silver-doped ZnTe with a dopant concentration of 10^16 cm⁻³, annealed at 500 °C after growth at 850 °C, an anion share of 1 and a hydrogen partial pressure of 10^−1 bar
functional: VASP (PBEsol)
log10 of the holes per cm³: 19.19
acceptor level: 0.0579 eV
log10 of the compensating charge per cm³: 13.92
supersaturation: -1.27 eV

Zn-doped GaAs (10^20.4 cm⁻³) grown at 700 °C with an anion share of 0.5
functional: VASP (PBEsol with hybrid band edges)
log10 of the holes per cm³: 19.96
acceptor level: 0.0223 eV
supersaturation: 0.165 eV

ZnTe with 40% ZnSe, doped with 10^19.5 cm⁻³ N, grown at 500 °C with anion share 0 and 10^−1 bar of hydrogen, annealed at 450 °C
functional: VASP (PBEsol with hybrid band edges)
log10 of the holes per cm³: 18.18
log10 of the solubility per cm³: 17.97
supersaturation: 0.235 eV

CuBr–CuI mixed crystal with 50% CuI and Li impurities at a density of 10^17.9 cm⁻³ (growth conditions: 250 °C, anion share 0.75)
functional: VASP (PBEsol with hybrid band edges)
log10 of the holes per cm³: 17.92
acceptor level: 0.194 eV
log10 of the compensating charge per cm³: 18.14

10^18.1 cm⁻³ Ga-doped Si–10 at.% Ge grown at a temperature of 575 °C
functional: VASP (PBEsol with hybrid band edges)
log10 of the holes per cm³: 17.98
supersaturation: -0.188 eV

niobium-doped WSe₂ with a dopant concentration of 10^20.5 cm⁻³, annealed at 800 °C after growth at 1000 °C, an anion share of 0.5 and a hydrogen partial pressure of 10^−1.5 bar
functional: VASP (PBEsol with hybrid band edges)
log10 of the holes per cm³: 20.50
acceptor level: 0.139 eV
log10 of the solubility per cm³: 20.80
supersaturation: -0.172 eV

CuI, doped with 10^15.5 cm⁻³ S, grown at 350 °C with anion share 0.4 and 10^0 bar of hydrogen
functional: HSE (33% exact exchange) defect energies in mass action
remark: hydrogen from H2 or its compound with the anion, whichever gives it the lower chemical potential
log10 of the holes per cm³: 18.46
log10 of the compensating charge per cm³: 15.16
log10 of the solubility per cm³: 19.55
supersaturation: -0.539 eV

aluminum-doped 4H-SiC with a doping concentration of 10^18.1 cm⁻³, grown at 2000 °C and anion share 1
functional: VASP (PBEsol with hybrid band edges)
log10 of the holes per cm³: 15.95
log10 of the compensating charge per cm³: 14.41
supersaturation: -1.48 eV

Na-doped SnSe (10^19.08 cm⁻³) grown at 570 °C with an anion share of 1
functional: VASP (PBEsol with hybrid band edges)
log10 of the holes per cm³: 19.44
log10 of the compensating charge per cm³: 14.88
supersaturation: -0.354 eV

Mg-doped GaP (10^16.95 cm⁻³) grown at 850 °C with an anion share of 0.7
functional: VASP (PBEsol)
log10 of the holes per cm³: 16.93
acceptor level: 0.0392 eV
log10 of the compensating charge per cm³: 13.56
supersaturation: -0.656 eV

GaSe, doped with 10^17.7 cm⁻³ Cd, grown at 900 °C with anion share 1
functional: VASP (PBEsol with hybrid band edges)
log10 of the holes per cm³: 16.43
log10 of the compensating charge per cm³: 17.14
supersaturation: -0.107 eV

WS2, doped with 10^20.35 cm⁻³ Ta, grown at 700 °C with anion share 0.6
functional: HSE06 defect energies with mass action
log10 of the holes per cm³: 19.57
supersaturation: -0.193 eV

CuGaS2 with 45% CuGaSe2, doped with 10^16 cm⁻³ Zn, grown at 950 °C with anion share 0.9 and copper share 1
functional: our DFT code (r²SCAN)
log10 of the holes per cm³: 20.98
log10 of the solubility per cm³: 21.24
supersaturation: -1.35 eV

Tl-doped SnO (10^17 cm⁻³) grown at 300 °C with an anion share of 1
functional: our DFT code (r²SCAN)
log10 of the holes per cm³: 19.35
log10 of the solubility per cm³: 19.32
supersaturation: -0.297 eV

10^19.5 cm⁻³ Ga-doped Ge–50 at.% Si grown at a temperature of 900 °C
functional: our DFT code (r²SCAN)
log10 of the holes per cm³: 19.50
supersaturation: -0.549 eV

Be-doped BP (10^18.43 cm⁻³) grown at 1100 °C with an anion share of 1
functional: VASP (PBEsol with hybrid band edges)
log10 of the holes per cm³: 18.16
log10 of the solubility per cm³: 18.29
supersaturation: 0.0733 eV

arsenic-doped ZnTe with a dopant concentration of 10^19.43 cm⁻³, annealed at 700 °C after growth at 1000 °C, an anion share of 0.3 and a hydrogen partial pressure of 10^0 bar
functional: VASP (PBEsol)
log10 of the holes per cm³: 19.44
supersaturation: -0.559 eV

GaSb, doped with 10^18.83 cm⁻³ Zn, grown at 400 °C with anion share 0.6 and 10^−1 bar of hydrogen, annealed at 400 °C
functional: VASP (PBEsol)
log10 of the holes per cm³: 18.96
acceptor level: 0.0105 eV
supersaturation: -0.623 eV

Si grown at 1200 °C and doped with Ga to 10^19.8 cm⁻³
functional: HSE (25% exact exchange in Si, 33% in Ge) defect energies with mass action
log10 of the holes per cm³: 19.80
supersaturation: -0.148 eV

SnS, doped with 10^19.6 cm⁻³ Tl, grown at 700 °C with anion share 1 and 10^−2.5 bar of hydrogen, annealed at 275 °C
functional: VASP (PBEsol with hybrid band edges)
remark: hydrogen from H2 or its compound with the anion, whichever gives it the lower chemical potential
log10 of the holes per cm³: 19.95
log10 of the compensating charge per cm³: 15.02

P-doped CdTe (10^16.5 cm⁻³) grown at 1000 °C with an anion share of 0.6
functional: our DFT code (r²SCAN)
log10 of the holes per cm³: 18.45
log10 of the compensating charge per cm³: 14.19
log10 of the solubility per cm³: 19.38
supersaturation: -0.913 eV

Ge grown at 800 °C and doped with Ga to 10^19.95 cm⁻³
functional: VASP (PBEsol with hybrid band edges)
log10 of the holes per cm³: 19.95
log10 of the solubility per cm³: 20.58
supersaturation: -0.406 eV

Al/Sn co-doped 4H-SiC (N_Al = 10^20.1 cm⁻³, N_Sn = 10^19.6 cm⁻³, T_growth = 2000 °C, anion share = 0)
functional: our DFT code (r²SCAN)
log10 of the holes per cm³: 19.57
acceptor level: 0.160 eV
supersaturation: 1.66 eV

GaSb, doped with 10^20.5 cm⁻³ Be, grown at 700 °C with anion share 0.7
functional: our DFT code (r²SCAN)
log10 of the holes per cm³: 20.50
log10 of the solubility per cm³: 20.52

lithium-doped ZnSe with a dopant concentration of 10^15.5 cm⁻³, annealed at 450 °C after growth at 800 °C, an anion share of 0.55 and a hydrogen partial pressure of 10^0 bar
functional: VASP (PBEsol)
log10 of the holes per cm³: 15.95
log10 of the compensating charge per cm³: 13.14
log10 of the solubility per cm³: 20.36
supersaturation: -1.15 eV

Be-doped BAs (10^18.8 cm⁻³) grown at 1400 °C with an anion share of 0.5
functional: VASP (PBEsol with hybrid band edges)
log10 of the holes per cm³: 18.80
acceptor level: 0.0474 eV
log10 of the compensating charge per cm³: 13.91
log10 of the solubility per cm³: 20.10
supersaturation: -0.819 eV

GaP with 25% GaAs, doped with 10^19.3 cm⁻³ Be, grown at 1000 °C with anion share 0.5 and 10^−1 bar of hydrogen, annealed at 475 °C
functional: our DFT code (r²SCAN)
log10 of the holes per cm³: 19.30
supersaturation: -0.609 eV

CuAlO₂–CuGaO₂ alloy (50% CuGaO₂) doped with Mg to 10^19.9 cm⁻³, grown at 700 °C, anion share 0.6, copper share 1 and a hydrogen partial pressure of 10^−2 bar, with a post-growth anneal at 600 °C
functional: our DFT code (r²SCAN)
remark: hydrogen from H2 or its compound with the anion, whichever gives it the lower chemical potential
log10 of the holes per cm³: 18.71
acceptor level: 0.497 eV

GaAs, doped with 10^20.7 cm⁻³ Zn, grown at 1000 °C with anion share 0.69 and 10^−1 bar of hydrogen, annealed at 550 °C
functional: HSE (33% exact exchange) defect energies in mass action
log10 of the holes per cm³: 20.52
supersaturation: 0.142 eV

MoS2, doped with 10^17.6 cm⁻³ Nb, grown at 1100 °C with anion share 0.6
functional: VASP (PBEsol)
log10 of the holes per cm³: 17.33
acceptor level: 0.0980 eV
log10 of the solubility per cm³: 20.84
supersaturation: -1.45 eV

Ge grown at 700 °C and doped with B to 10^18.5 cm⁻³
functional: VASP (PBEsol with hybrid band edges)
log10 of the holes per cm³: 18.50
acceptor level: 0.00688 eV
log10 of the solubility per cm³: 18.62
supersaturation: -0.0340 eV

4H-SiC, doped with 10^20 cm⁻³ Al, grown at 2200 °C with anion share 1 and 10^−1 bar of hydrogen, annealed at 1200 °C
functional: HSE06 defect energies in mass action
remark: hydrogen from H2 or its compound with the anion, whichever gives it the lower chemical potential
log10 of the holes per cm³: 18.92
supersaturation: -0.280 eV